First-principles data

Crystal, Case, Method, Remark, "Slab energy in excess of the bulk crystal and free NH₃ at 0 K, divided by the total area of both surfaces [J m⁻²]", E_rel w.r.t. monoclinic P21/c bulk and NH₃(g) at 0 K [meV per cation]
Pca2_1 Hf₀.₅Zr₀.₅O₂ (001) slab in vacuum (6 cation layers), "each surface takes up 2 NH₃ per 26 Å² cell, polar direction c, Hf and Zr ordered in alternate layers, face polarities refer to the film as cut", HSE06 on r2SCAN+rVV10 geometries, "not checked against measurements; the film left that phase as it relaxed, and what it became depends on the search", 0.541, 215.9